Within DFT-PBEsol, a (0001)-oriented surface of 4H-Ag (4.7 Å thick film) is found to have an average nearest-neighbor distance of 2.873 angstrom, a slab thickness between the outermost nuclei of 2.357 angstrom and a minimum distance between any two atoms of 2.873 angstrom. Within DFT-PBEsol, a (0 1 0)-oriented surface of TiSi in No. 65 (10.3 Å thick film) is found to have an average nearest-neighbor distance of 2.618 angstrom, a slab thickness between the outermost nuclei of 8.343 angstrom and a minimum distance between any two atoms of 2.617 angstrom. A (11-20)-oriented surface of TiNbC₂ in No. 166 (4.6 Å thick film) was studied in DFT-PBEsol, where its average nearest-neighbor distance equals 2.132 angstrom, its slab thickness between the outermost nuclei equals 3.102 angstrom and its minimum distance between any two atoms equals 2.072 angstrom. Within DFT-PBEsol, a thin (010)-oriented layer of TaTiSi₂ (thickness t ≈ 10 Å (ordered-cell indices), Hf substitution at the outermost Ta sites) is found to have an average nearest-neighbor distance of 2.475 angstrom, an out-of-plane distance between the outermost atoms of 9.180 angstrom and a shortest interatomic distance between a substituted site and the remainder of the film of 2.550 angstrom. A (11-20)-oriented surface of Ga₂NP in No. 160 (5.3 Å thick film) was studied in DFT-PBEsol, where its average nearest-neighbor distance equals 2.008 angstrom, its slab thickness between the outermost nuclei equals 4.334 angstrom and its minimum distance between any two atoms equals 1.861 angstrom. Within DFT (LDA), NaNbO₃ in No. 161 (remark: doubtful) is found to have an average nearest-neighbor distance of 1.984 angstrom. A (1 0 0)-oriented surface of AuCuBi in No. 129 (10.5 Å thick film) was studied in DFT-PBEsol, where its average nearest-neighbor distance equals 2.690 angstrom, its slab thickness between the outermost nuclei equals 8.406 angstrom and its minimum distance between any two atoms equals 2.631 angstrom. A (11-20)-oriented surface of PtCoO₂ delafossite (7.0 Å thick film) was studied in DFT-PBEsol, where its average nearest-neighbor distance equals 1.885 angstrom, its slab thickness between the outermost nuclei equals 5.597 angstrom and its minimum distance between any two atoms equals 1.824 angstrom. The (100) surface of In3P2Sb in I-4m2 (4.3 Å film) was studied in DFT-PBEsol, where its average nearest-neighbor distance equals 2.537 angstrom, its slab thickness between the outermost nuclei equals 4.771 angstrom and its minimum distance between any two atoms equals 2.474 angstrom. Within DFT-PBEsol, a (1 0 0)-oriented surface of WMoN₂ in No. 44 (5.7 Å thick film) is found to have an average nearest-neighbor distance of 2.077 angstrom, a slab thickness between the outermost nuclei of 4.112 angstrom and a minimum distance between any two atoms of 2.041 angstrom. Within DFT-PBE, a (11-20)-oriented surface of EuGe2-type SrGe₂ (10.5 Å thick film) is found to have an average nearest-neighbor distance of 2.793 angstrom, a slab thickness between the outermost nuclei of 8.744 angstrom and a minimum distance between any two atoms of 2.518 angstrom. Within rVV10, an ultrathin sheet of C in No. 166 (2 layers thick) is found to have an average nearest-neighbor distance of 1.426 angstrom, an out-of-plane distance between the outermost atoms of 3.608 angstrom and an avg. interlayer spacing of 3.608 angstrom. Within DFT-PBEsol, a thin (010)-oriented layer of InI (~12 Å thick, outermost In replaced by K) is found to have an average nearest-neighbor distance of 3.340 angstrom, an out-of-plane distance between the outermost atoms of 10.09 angstrom and a shortest interatomic distance between a substituted site and the remainder of the film of 3.327 angstrom. Within DFT-PBEsol, a thin (0001)-oriented layer of MgAl₂ (parent-cubic {111} orientation, thickness of about 7 Å, with replacement of the outermost aluminum by indium) is found to have an average nearest-neighbor distance of 2.960 angstrom, an out-of-plane distance between the outermost atoms of 5.341 angstrom and a shortest interatomic distance between a substituted site and the remainder of the film of 3.171 angstrom. Within DFT-PBEsol, the (010) surface of Zn5SSe3Te in Imm2 (6.0 Å film) is found to have an average nearest-neighbor distance of 2.386 angstrom, a slab thickness between the outermost nuclei of 4.654 angstrom and a minimum distance between any two atoms of 2.276 angstrom. Within DFT-PBEsol, a (11-20)-oriented surface of Cd₃ZnSe₄ in No. 156 (10.5 Å thick film) is found to have an average nearest-neighbor distance of 2.530 angstrom, a slab thickness between the outermost nuclei of 9.002 angstrom and a minimum distance between any two atoms of 2.370 angstrom. The (010) surface of RuNiSi2 in Pmn21 (16.4 Å film) was studied in DFT-PBE, where its average nearest-neighbor distance equals 2.342 angstrom, its slab thickness between the outermost nuclei equals 15.27 angstrom and its minimum distance between any two atoms equals 2.283 angstrom. Within DFT-PBEsol, the (010) surface of HfZr2CN2 in Imm2 (4.6 Å film) is found to have an average nearest-neighbor distance of 2.200 angstrom, a slab thickness between the outermost nuclei of 2.367 angstrom and a minimum distance between any two atoms of 2.157 angstrom. Within PBE+D3(BJ), a sheet of SnGeBi4Te8 in Cm (2 layers) is found to have an average nearest-neighbor distance of 3.022 angstrom, an out-of-plane distance between the outermost atoms of 25.20 angstrom and an avg. interlayer spacing of 13.90 angstrom. Within DFT (r2SCAN), a (1 0 1)-oriented surface of Bi₂O₂Se in No. 139 (7.4 Å thick film) is found to have an average nearest-neighbor distance of 2.302 angstrom, a slab thickness between the outermost nuclei of 5.838 angstrom and a minimum distance between any two atoms of 2.137 angstrom. Within DFT-PBEsol, a thin (001)-oriented layer of YS (~11 Å thick, outermost Y replaced by Gd) is found to have an average nearest-neighbor distance of 2.696 angstrom, an out-of-plane distance between the outermost atoms of 8.503 angstrom and a shortest interatomic distance between a substituted site and the remainder of the film of 2.657 angstrom. Within DFT-PBE, a (1 1 0)-oriented surface of GeSiO₄ in No. 20 (15.2 Å thick film) is found to have an average nearest-neighbor distance of 1.664 angstrom, a slab thickness between the outermost nuclei of 14.08 angstrom and a minimum distance between any two atoms of 1.621 angstrom. A (0 1 0)-oriented surface of MgAgN in No. 62 (3.6 Å thick film) was studied in DFT-PBEsol, where its average nearest-neighbor distance equals 2.112 angstrom, its slab thickness between the outermost nuclei equals 2.691 angstrom and its minimum distance between any two atoms equals 2.041 angstrom. The (11-20) surface of Zn2SSe in P3m1 (3.8 Å film) was studied in DFT (LDA), where its average nearest-neighbor distance equals 2.256 angstrom, its slab thickness between the outermost nuclei equals 2.470 angstrom and its minimum distance between any two atoms equals 2.207 angstrom. A (0 1 0)-oriented surface of Ni₂GaAs in No. 31 (10.9 Å thick film) was studied in DFT-PBE, where its average nearest-neighbor distance equals 2.372 angstrom, its slab thickness between the outermost nuclei equals 10.33 angstrom and its minimum distance between any two atoms equals 2.314 angstrom. Within DFT-PBEsol, an ultrathin sheet of Si₄H (outermost H replaced by F) is found to have an average nearest-neighbor distance of 2.058 angstrom, an out-of-plane distance between the outermost atoms of 13.48 angstrom and a shortest interatomic distance between a substituted site and the remainder of the film of 1.627 angstrom. Within DFT-PBEsol, a (1 0 0)-oriented surface of Na₂MgCl₄ in No. 55 (13.7 Å thick film) is found to have an average nearest-neighbor distance of 2.550 angstrom, a slab thickness between the outermost nuclei of 13.31 angstrom and a minimum distance between any two atoms of 2.380 angstrom. Within rev-vdW-DF2, a sheet of orthorhombic TlF in Pbcm (3 layers) is found to have an average nearest-neighbor distance of 2.472 angstrom, an out-of-plane distance between the outermost atoms of 15.48 angstrom and an avg. interlayer spacing of 6.164 angstrom. The (010) surface of TaNbP2 in Pc (9.4 Å film) was studied in DFT-PBEsol, where its average nearest-neighbor distance equals 2.460 angstrom, its slab thickness between the outermost nuclei equals 8.409 angstrom and its minimum distance between any two atoms equals 2.361 angstrom. The (11-20) surface of Ga3AlSb4 in P3m1 (6.5 Å film) was studied in DFT-PBEsol, where its average nearest-neighbor distance equals 2.636 angstrom, its slab thickness between the outermost nuclei equals 4.836 angstrom and its minimum distance between any two atoms equals 2.616 angstrom. An ultrathin sheet of InGaSeTe in No. 160 (1L) was studied in r²SCAN+D3(BJ), where its average nearest-neighbor distance equals 2.633 angstrom, its out-of-plane distance between the outermost atoms equals 5.136 angstrom and its unit-cell parameter a equals 4.045 angstrom. A (1 0 0)-oriented surface of YNi₂B₂C in No. 139 (5.3 Å thick film) was studied in DFT-PBEsol, where its average nearest-neighbor distance equals 1.819 angstrom, its slab thickness between the outermost nuclei equals 3.713 angstrom and its minimum distance between any two atoms equals 1.451 angstrom.